formula, space group, system, functional, remark, result
HfO2, "Pca2_1, orthorhombic", "H interstitial adjacent to Ta at the Hf position, charge -3, spin 1/2, about C1 symmetry, nucleus: O with 3 Hf at 2.04 to 2.61 Å and 1 Ta at 2.11 Å, 2.11 Å from the atom with the most spin", PBEsol on HSE06 geometries, "the electron may be partly the host's own; the sign means little, as η is near 1", quadrupolar coupling constant χ of oxygen-17 1.45 MHz
θ-Al2O3, "C2/m, monoclinic", "vacant O site adjacent to F at the O position, charge 0, spin 1/2, on the O site with 3 Al at a mean 1.83 Å and the O site with 3 Al at a mean 1.79 Å, about C1 symmetry, nucleus: O with 3 Al at 1.75 to 1.89 Å, 3.09 Å from the atom with the most spin", r2SCAN on HSE06 geometries, -, quadrupolar coupling constant χ of oxygen-17 2.63 MHz; atomic spin population (Voronoi partitioning) 0.037 electrons
HfSiO4, I41/amd, "F on O's site next to a vacancy of O, charge -2, spin 1/2, about Cs symmetry, nucleus: O with 1 Si at 1.62 Å and 2 Hf at 2.11 to 2.25 Å, 3.91 Å from the atom with the most spin, mean of 2 alike", PBEsol on HSE06 geometries, "the sign means little, as η is near 1", quadrupolar coupling constant χ of oxygen-17 2.35 MHz
monoclinic Ga2O3, -, "Mg at the Ga position adjacent to Fe at the Ga position, charge +1, spin 3/2, on the Ga site with 6 O at a mean 2.00 Å and the Ga site with 6 O at a mean 2.00 Å, about C1 symmetry, nucleus: O with 1 Fe at 1.91 Å, 2 Ga at 1.91 to 2.07 Å and 1 Mg at 2.20 Å, 1.91 Å from the atom with the most spin", r2SCAN on HSE06 geometries, the ground state is unsure, quadrupolar coupling constant χ of oxygen-17 -5.61 MHz; atomic spin population (Voronoi partitioning) 0.022 electrons
monoclinic ZrO2, -, "Nb at the Zr position adjacent to Ge at the Zr position, charge -2, spin 1/2, about C1 symmetry, nucleus: O with 1 Nb at 2.02 Å and 2 Zr at 2.11 to 2.16 Å, 2.02 Å from the atom with the most spin", r2SCAN on HSE06 geometries, "the sign means little, as η is near 1", quadrupolar coupling constant χ of oxygen-17 1.56 MHz
α-quartz GeO2, P3121, "Hf on Ge's site next to N on O's site, charge +1, spin 1, about C1 symmetry, nucleus: O with 2 Ge at 1.74 Å, 3.04 Å from the atom with the most spin", r2SCAN on HSE06 geometries, -, quadrupolar coupling constant χ of oxygen-17 -7.14 MHz; atomic spin population (Voronoi partitioning) 0.014 electrons
rock-salt MgO, -, "Ga at the Mg position adjacent to Ga at the Mg position, charge -1, spin 1/2, about C2h symmetry, nucleus: O with 5 Mg at 2.07 to 2.14 Å and 1 Ga at 2.16 Å, 2.16 Å from the atom with the most spin, mean of 2 alike", r2SCAN on HSE06 geometries, this charge is never the stable one, quadrupolar coupling constant χ of oxygen-17 -1.30 MHz; atomic spin population (Voronoi partitioning) 0.038 electrons
wurtzite ZnO, "P6_3mc, hexagonal", "Rh at the Zn position, charge +1, spin 1, about C3v symmetry, nucleus: O with 3 Zn at 1.97 to 2.01 Å and 1 Rh at 2.04 Å, 2.04 Å from the atom with the most spin, mean of 3 alike", r2SCAN on HSE06 geometries, -, quadrupolar coupling constant χ of oxygen-17 2.62 MHz; atomic spin population (Voronoi partitioning) 0.180 electrons
rutile TiO2, P42/mnm, "Rh on Ti's site, charge +2, spin 3/2, about C2 symmetry, nucleus: O with 1 Rh at 1.95 Å and 2 Ti at 1.96 to 1.99 Å, 1.95 Å from the atom with the most spin, mean of 2 alike", r2SCAN on HSE06 geometries, the ground state is unsure, quadrupolar coupling constant χ of oxygen-17 -3.76 MHz; atomic spin population (Voronoi partitioning) 0.130 electrons
antiferrodistortive SrTiO3, -, "Tc at the Ti position, charge +1, spin 1, about C1 symmetry, nucleus: O with 1 Tc at 1.97 Å, 1 Ti at 1.99 Å and 2 Sr at 2.69 to 2.70 Å, 1.97 Å from the atom with the most spin", r2SCAN on HSE06 geometries, some of the distortion may be the host's own, quadrupolar coupling constant χ of oxygen-17 -3.29 MHz; atomic spin population (Voronoi partitioning) 0.113 electrons
ZrSiO4, I41/amd, "F on O's site next to N on O's site, charge -1, spin 1/2, about Cs symmetry, nucleus: O with 1 Si at 1.61 Å and 2 Zr at 2.15 to 2.18 Å, 2.15 Å from the atom with the most spin", DD-PBE0 on HSE06 geometries, "this charge is never the stable one; the sign means little, as η is near 1", quadrupolar coupling constant χ of oxygen-17 -2.83 MHz
hexagonal La2O3, "P-3m1, trigonal", "Y at the La position adjacent to Ge at the La position, charge 0, spin 1/2, about Cs symmetry, nucleus: O with 1 Ge at 1.93 Å and 3 La at 2.51 to 2.53 Å, 1.93 Å from the atom with the most spin, mean of 2 alike", r2SCAN on HSE06 geometries, this charge is never the stable one, quadrupolar coupling constant χ of oxygen-17 -4.54 MHz; atomic spin population (Voronoi partitioning) 0.136 electrons